With DD-PBE0 on HSE06 geometries, we obtain for N(O) in α-aluminum oxide (R-3c, #167) (charge +2, spin 1/2, about C1 symmetry, nucleus: Al with 5 O at 1.75 to 2.08 Å and 1 N at 2.06 Å, 2.06 Å from the atom with the most spin) (remark: the isotropic part lacks core polarization) an a_iso(²⁷Al) of -12.4 MHz and a ²⁷Al anisotropic hyperfine constant b (A∥ = a + 2b) of 1.82 MHz. With r2SCAN+rVV10//rev-vdW-DF2, we obtain for the reaction MoCl5(g) + 13/4 SiH3CH3(g) → MoSi2(s) + 5/4 SiCl4(g) + 13/4 H2(g) + 13/4 CH4(g) (remark: this method missed its lab check, putting depositions too far uphill) a reaction energy (electronic) of -6.06 eV, a reaction free energy ΔG(T = 200 °C, p_i = 1 bar for each gas) of -7.41 eV, a reaction free energy ΔG(T = 300 °C, p_i = 1 bar for each gas) of -7.69 eV and a reaction free energy ΔG(T = 400 °C, p_i = 1 bar for each gas) of -7.98 eV. With r2SCAN+rVV10, we obtain for initially bare bixbyite In2O3(111), after adsorbing 3.4 HCl per nm² (1.78 nm² cell) a mean QTAIM (Bader) atomic charge of added H bonded to 1 O of 0.60 e and a ⟨d(H–O)⟩ for added H bonded to 1 O of 0.974 Å. With harmonic transition-state theory on r2SCAN+rVV10//rev-vdW-DF2, we obtain for the reaction chain-C6* → CCCCC* + C* on Si-terminated MnP-type RhSi(011) (axes b < a < c) (chain-C6: a chain of bare carbon atoms) (remark: the same calculation in rev-vdW-DF2 missed its lab check on barriers) a decadic logarithm of the forward rate coefficient in s⁻¹ at 200 °C of -11.0, a decadic logarithm of the forward rate coefficient in s⁻¹ at 300 °C of -6.8, a decadic logarithm of the forward rate coefficient in s⁻¹ at 400 °C of -3.8 and a log10 of the backward rate constant in site⁻¹ s⁻¹ at 300 °C and unit coverages of 1.7.